W2C [No. 58], (110) face | r2SCAN | E_surf 3.12 J/m^2
θ-Ni2Si, (11-20) face, no spin | r2SCAN | E_surf 1.83 J/m^2
PdGe23N32 [No. 166], (11-20) face | r2SCAN (remark: may be polar) | E_surf 2.26 J/m^2
Al2WO6 [No. 62], (001) face | r2SCAN | E_surf 1.31 J/m^2
BaSc2RuGe [P4/nmm], (001) surface | r2SCAN | E_surf 0.26 J/m^2
Dy3Ni3Cu [No. 63], (021) face, no spin | r2SCAN | E_surf 1.25 J/m^2
Y2NiSn6 [No. 65], (041) face, no spin | r2SCAN | E_surf 0.86 J/m^2
NaTaTe2 [No. 194], (10-10) face, another cut | r²SCAN+rVV10 | E_surf 0.70 J/m^2
Sn4SbTe2 [No. 166], (0001) face | r2SCAN | E_surf 0.07 J/m^2
TaNbB2 [No. 31], (001) face | r2SCAN | E_surf 3.42 J/m^2
Li4Ca2MgSi2N6 [No. 12], (10-1) face | r2SCAN | E_surf 1.16 J/m^2
PbMgI4 [No. 10], (20-1) face | r²SCAN+rVV10 | E_surf 0.19 J/m^2
Ti3AlSi5 [No. 63], (010) face | r2SCAN | E_surf 1.72 J/m^2
NaNi2Ge2 [No. 139], (103) face, no spin | r2SCAN | E_surf 0.84 J/m^2
BaPd2Si2 [No. 123], (001) face, another cut | r2SCAN | E_surf 0.96 J/m^2
RhTa7Nb7ReO40 [No. 8], (010) face | r2SCAN | E_surf 1.14 J/m^2
Pd5Cu2Si [No. 55], (201) face | r2SCAN | E_surf 1.49 J/m^2
InSe [Pnnm], (001) surface | r2SCAN | E_surf 0.38 J/m^2
TiS5 [No. 63], (010) face | r²SCAN+D4 | E_surf 0.13 J/m^2
Y2Si2O7 [No. 62], (100) face | r2SCAN | E_surf 1.07 J/m^2
Ca6ZrO8 [No. 225], (210) face | r2SCAN | E_surf 1.31 J/m^2
BaSrIr [No. 11], (001) face | r²SCAN+rVV10 | E_surf 0.33 J/m^2
Hf3Pt2CuInSn2 [No. 156], (11-20) face | r2SCAN | E_surf 1.95 J/m^2
TlLaO(CO3) [No. 187], (10-10) face | PBEsol | E_surf 0.37 J/m^2
La5Th3Ge6 [No. 1], (02-1) face | r2SCAN | E_surf 1.07 J/m^2
PbBr2 [Pca21], (010) surface | r²SCAN+rVV10 | E_surf 0.26 J/m^2
Sc3GeS2 [No. 71], (103) face | r2SCAN | E_surf 0.72 J/m^2
Ru8PdZn7Sb8 [No. 225], (331) face | r²SCAN+rVV10 | E_surf 1.70 J/m^2
MgIr2 [P63/mmc], (11-22) surface | r2SCAN | E_surf 2.04 J/m^2
NiPt3Si4 [No. 31], (210) face, no spin | r2SCAN | E_surf 1.31 J/m^2
(CO2)(SO2F2) [No. 35], (201) face | r²SCAN+rVV10 | E_surf 0.13 J/m^2
KScGeO4 [No. 62], (010) face | r²SCAN+rVV10 (remark: may be polar) | E_surf 0.81 J/m^2